DFT results

| Compound | Case | Theory | Remark | Result |
|---|---|---|---|---|
| InGaZnO$_4$ (amorphous, low density, 4.75 g/cm³) | metal with a share of the trapped electrons at an O vacancy (charge 0) | r²SCAN ΔSCF | not checked against measurements; a learned potential made the glass; some sites aren't minima in HSE06; some sites include a lasting rearrangement of the glass | shift in In 3d core-electron binding energy (ΔCEBE) from the In average of the film without defects, maximum of 34 indium sites 0.32 eV; intersite spread in the chemical shift of the In 3d photoelectron binding energy (1σ, restricted to the 34 sites where that atom is In) 0.34 eV; In 3d BE shift vs. the defect-free film's In mean (average of the 16 sites with 3 O as bonded neighbors) -0.16 eV; In 3d BE shift vs. the defect-free film's In mean (average of the 16 sites with 4 O as bonded neighbors) -0.32 eV |
| amorphous InGaO_x (In/Ga = 2/1) | In atom (neighbours O at 2.05, 2.08, 2.16, 2.27 and 2.29 Å; nearest metal Ga at 3.00 Å), defect-free, quenched sample 8 | LAK ΔSCF on r²SCAN geometries | not checked against measurements; a learned potential made the glass | In 3d BE shift vs. mean In BE of the defect-free film 0.35 eV |